Q: What does r2SCAN+rVV10 give for the reaction B-O + HBr → B-Br + H-O of one molecule with one B-O bond in Si28B6P4O75 glass (a borophosphosilicate with Si, B and P in the atomic proportions 14:3:2) (single representative site, bond length 1.35 Å, bond angle 142° at the leaving O, nearest neighbors 3 O for the attacked B and 1 B and 1 Si for the leaving O) (remark: the glass is a bond-switching model)?
A: The calculated zone-centre energy gap of the cell prior to the molecule's arrival is 5.78 eV, the calculated zone-center band gap of the supercell with the intact molecule next to the reaction site is 5.46 eV and the calculated Eg(Γ) of the product cell is 5.51 eV.

Q: What does PW6B95-D3(BJ)//ωB97X-D3(BJ) give for the post-reaction complex for the gas-phase ligand metathesis Sn(CH3)2Cl2 + Al(CH3)3 → Sn(CH3)3Cl + Al(CH3)2Cl (singlet spin state) (remark: not checked against measurements)?
A: The 298 K enthalpy referenced to the isolated reactants is -130.1 kJ/mol.